Calculated properties

trigonal AgScP2Se6 (space group P-31c, no. 163), isolated sheet, layer count 1
functional: rVV10
CBM depth below vacuum: 4.16 eV

rhombohedral LuNaO2 (space group R-3m, no. 166), (10-10)-oriented surface, t_film = 3.8 Å
functional: r2SCAN meta-GGA
CBM depth below vacuum: 2.58 eV